| formula | space group | case | theory | valence band maximum below the vacuum level [eV] |
|---|---|---|---|---|
| tetragonal PbSiF6 | P42/mcm | (102) slab | r²SCAN+rVV10 | 9.29 |
| orthorhombic Ir2S3 | Pbcn | (100) slab | DFT (r2SCAN) | 5.21 |
| monoclinic PaTa2B3O12 | C2/c | (011) slab | DFT (r2SCAN) | 7.13 |
| tetragonal Be2SiS4 | I-42m | (101) slab | DFT (r2SCAN) | 6.62 |